When bis(acetylacetonato)dicarbonylruthenium adsorbed on clean (0001) surface of cobalt (1.47 nm² cell) is calculated with r2SCAN+rVV10 (remark: crowded by its periodic images; the adsorbed molecule has a nearly broken bond), the energy of molecular adsorption, with negative values meaning bound is -2.32 eV.
When the reaction Ru(PhEt)(Et-chd) → Ru(PhEt)* + Et-chd* (Ru(PhEt)(Et-chd) = (1-ethyl-1,4-cyclohexadiene)(ethylbenzene)ruthenium) at a full inhibitor layer of (dimethylamino)trimethylsilane (bound by SiMe3(NMe2) → SiC5H14N* + ½ H2; 1.9 per nm²) on clean (0001) surface of ruthenium (1.57 nm² cell) is calculated with r2SCAN+rVV10 (remark: not checked against measurements; from a constrained structure, not a true saddle; the inhibitors move aside, over an unknown barrier), the activation energy from the adsorbed state is 2.81 eV.
We ran r2SCAN+rVV10 on the reaction MoO2Br2 → MoO2Br* + Br* (with one of the surface's O pulled off it and onto the Mo in the product's settled form) on wurtzite CoO(0001) with 5.7 bridging OH per nm² (a model of cobalt's native oxide) (1.40 nm² cell) (remark: not checked against measurements; other bonds change too) and found that its adsorbed-product state energy with respect to the isolated reactants (with annealing of the surface) is -3.26 eV.
We ran rev-vdW-DF2//r2SCAN+rVV10 on the reaction InMe3 → InMe2* + Me* (InMe3 = trimethylindium) at a full inhibitor layer of butanethiol (bound by BuSH → C4H9S* + ½ H2; 5.9 per nm²) on clean (110) surface of molybdenum (1.54 nm² cell) (remark: not checked against measurements; from a constrained structure, not a true saddle; the inhibitors move aside, over an unknown barrier; the top may be a constrained point on the way into the layer) and found that its energy of the transition state with respect to the separated reactants is 2.21 eV.
We ran transition-state theory on optB88-vdW//r2SCAN+rVV10 on the reaction [C6H5N]H* + MoO2(acac)2 → [C6H5N]MoO2(acac)* + Hacac (MoO2(acac)2 = bis(acetylacetonato)dioxomolybdenum) at a full inhibitor layer of aniline (bound by aniline → C6H6N* + ½ H2; 4.5 per nm²), less one molecule per cell, on bare TiN(100) (1.78 nm² cell, gas at 10 Pa) (remark: not checked against measurements; from a constrained structure, not a true saddle; its electronic state is in doubt; the top may be a constrained point on the way into the layer; with estimated vibrations) and found that its log₁₀ of the net reaction rate per surface site (s⁻¹) at 150 °C, side reactions ignored is 2.5, its log₁₀ of the net reaction rate per surface site (s⁻¹) at 250 °C, side reactions ignored is 1.5 and its log₁₀ of the net reaction rate per surface site (s⁻¹) at 350 °C, side reactions ignored is 0.8.
When the reaction Si-H* + MoCl5 → Si-Cl* + MoHCl4 on H-terminated 4H-SiC(0001) (one H per surface Si atom) (0.98 nm² cell) is calculated with rev-vdW-DF2//r2SCAN+rVV10 (remark: r2SCAN+rVV10 missed its lab check on barriers; on the hexagonally stacked one of this polytype's two terraces), the activation energy from the adsorbed state is 1.41 eV and the energy of the transition state with respect to the separated reactants is 1.06 eV.
We ran transition-state theory on r2SCAN+rVV10 on the reaction [C4H12NSi]* + Ru(tmm)(CO)3 → [C4H12NSi]Ru(tmm)(CO)2* + CO (Ru(tmm)(CO)3 = tricarbonyl(trimethylenemethane)ruthenium) at a full inhibitor layer of bis(dimethylamino)dimethylsilane (bound by SiMe2(NMe2)2 + H* → SiC4H12N* + C2H7N; 2.0 per nm²), less one molecule per cell, on amorphous MoO3 with 4.1 OH/nm² (model of the native oxide on Mo) (1.46 nm² cell, gas at 10 Pa) (remark: not checked against measurements; from a constrained structure, not a true saddle; its electronic state is in doubt; one patch of a glass that a learned potential made; with estimated vibrations) and found that its log10 of the forward prefactor in s⁻¹ at 250 °C, with the adsorbed state as the initial state is 12.2 and its log10(k/s⁻¹) from the adsorbed state at 250 °C is -3.3.
We ran optB88-vdW//r2SCAN+rVV10 on the reaction O-H* + CoCp(CO)2 → O-Co(CO)2* + CpH (CoCp(CO)2 = dicarbonyl(cyclopentadienyl)cobalt) at a full inhibitor layer of acetic acid (bound by AcOH + OH* → C2H3O2* + H2O; 3.4 per nm²), less one molecule per cell, on a-SiO2 with a surface OH coverage of 4.1 per nm² (1.45 nm² cell) (remark: not checked against measurements; one patch of a glass that a learned potential made; the slab has a lower form) and found that its energy of the transition state with respect to the separated reactants is 1.17 eV, its activation energy from the adsorbed state is 1.98 eV, its E_TS(inhibited) − E_TS(uninhibited), each at its best site is 0.38 eV, its ΔE_r for forming the adsorbed products from the non-interacting reactants is 0.35 eV and its overall energy change of reaction from isolated reactants to isolated products is 1.13 eV.
We ran r2SCAN+rVV10 on the reaction MoCl5 → MoCl4* + Cl* at a full inhibitor layer of imidazole (bound by imidazole → C3H3N2* + ½ H2; 6.1 per nm²), less one molecule per cell, on clean (110) surface of tungsten (1.48 nm² cell) (remark: not checked against measurements; the inhibitors move aside, over an unknown barrier) and found that its ΔE_r for forming the adsorbed products from the non-interacting reactants is -3.62 eV.
When the reaction [C4H9S]* + HfCpCl3 → Cl* + [C4H9S]Hf(C5H5)Cl2 (HfCpCl3 = trichloro(cyclopentadienyl)hafnium) at a full inhibitor layer of butanethiol (bound by BuSH + OH* → C4H9S* + H2O; 3.3 per nm²) on a-HfO2 with a surface OH coverage of 6.7 per nm² (1.19 nm² cell, gas at 10 Pa) is calculated with transition-state theory on HSE06-D3(BJ)//r2SCAN+rVV10 (remark: not checked against measurements; from a constrained structure, not a true saddle; in the adsorbed product the ligand only bridges to the surface; one patch of a glass that a learned potential made; the constraint may raise the top; the products lie above the transition state; with estimated vibrations), the log10 of the reverse rate constant in s⁻¹ at 250 °C is 9.3.
When the reaction Ru(acac)3 → C15H20O6Ru* + H* (by C-H scission; Ru(acac)3 = tris(acetylacetonato)ruthenium) on amorphous RuO2 film on Ru(0001) bearing 3.8 OH/nm² (model of the native oxide on Ru) (1.57 nm² cell) is calculated with rev-vdW-DF2//r2SCAN+rVV10 (remark: r2SCAN+rVV10 missed its lab check on barriers; its electronic state is in doubt; one patch of a glass that a learned potential made), the activation energy from the adsorbed state is 1.18 eV and the energy of the transition state with respect to the separated reactants is -0.23 eV.
We ran transition-state theory on rev-vdW-DF2//r2SCAN+rVV10 on the reaction MoO(OH)(acac)2* + H2 → MoHO(OH)(acac)* + Hacac on AlN(0001), with NH2 on three in four of the top Al atoms and NH3 on the rest, carrying the product of N-H* + MoO2(acac)2 → N-MoO(OH)(acac)2* (1.00 nm² cell, gas at 10 Pa) (remark: not checked against measurements; an unconfirmed saddle; the adsorbed and transition states count from slightly different forms of the surface; the polar slab has an unscreened field; the precursor's own reaction is doubtful; the saddle covers only part of the step; with estimated vibrations) and found that its Arrhenius activation energy referenced to the adsorbed state at 250 °C is 1.02 eV and its log10(k/s⁻¹) from the adsorbed state at 250 °C is 2.4.
We ran transition-state theory on HSE06-D3(BJ)//r2SCAN+rVV10 on tricarbonyl(2,3-dimethylbutadiene)ruthenium adsorbed on Si0.5Ge0.5(100)-(2×1):H (1 H per dimer atom) (1.22 nm² cell) (remark: not checked against measurements; one random arrangement of the alloy) and found that its 150 °C rate constant for desorption as the intact molecule, as log10(k/s⁻¹) is 10.7, its 250 °C rate constant for desorption as the intact molecule, as log10(k/s⁻¹) is 12.1 and its 350 °C rate constant for desorption as the intact molecule, as log10(k/s⁻¹) is 13.0.
We ran r2SCAN+rVV10 on the reaction [C2H3O2]* + Ru(chd)(CO)3 → [C2H3O2]Ru(chd)(CO)2* + CO (Ru(chd)(CO)3 = tricarbonyl(1,3-cyclohexadiene)ruthenium) at a full inhibitor layer of acetic acid (bound by AcOH → C2H3O2* + ½ H2; 6.7 per nm²) on clean (111) surface of copper (1.48 nm² cell) (remark: an unconfirmed saddle) and found that its d_TS(Ru–O), reacting atoms is 2.82 angstrom and its d_TS(Ru–C), reacting atoms is 2.90 angstrom.
We ran optB88-vdW//r2SCAN+rVV10 on the reaction Ir(MeCp)(chd) → Ir(MeCp)* + chd (Ir(MeCp)(chd) = (1,3-cyclohexadiene)(methylcyclopentadienyl)iridium) on a-Si3N4 surface bearing 4.3 NH2 groups and 4.3 NH groups per nm² (1.16 nm² cell) (remark: r2SCAN+rVV10 missed its lab check on barriers; a higher saddle may lie on the way; a lower path may exist; its edge-sharing tetrahedra may be unusually reactive; one patch of a glass that a learned potential made; the saddle covers only part of the step; the slab has a lower form) and found that its activation energy from the adsorbed state is 2.93 eV and its energy of the transition state with respect to the separated reactants is 1.84 eV.
When the reaction Ge-H* + PH2(tBu) → Ge-PH(tBu)* + H2 (PH2(tBu) = (tert-butyl)phosphine) on Ge(100)-(2×1), with one H on each dimer atom (1.28 nm² cell, gas at 10 Pa) is calculated with transition-state theory on HSE06-D3(BJ)//r2SCAN+rVV10 (remark: r2SCAN+rVV10 missed its lab check on sticking probabilities; with estimated vibrations), the log₁₀ of the net reaction rate per surface site (s⁻¹) at 150 °C, side reactions ignored is -17.4, the log₁₀ of the net reaction rate per surface site (s⁻¹) at 250 °C, side reactions ignored is -14.1, the log₁₀ of the net reaction rate per surface site (s⁻¹) at 350 °C, side reactions ignored is -11.9 and the log₁₀ of the net reaction rate per surface site (s⁻¹) at 450 °C, side reactions ignored is -10.2.